DFT results

As2 Bi2 S1 Te5 (#160); r2SCAN+rVV10; mass per unit volume: 6.885 g/cm^3; mean NN distance: 2.902 angstrom; unit-cell edge length a: 4.163 angstrom; cell length c: 59.69 angstrom; mean distance between the arsenic site and the 6 closest atoms: 2.932 angstrom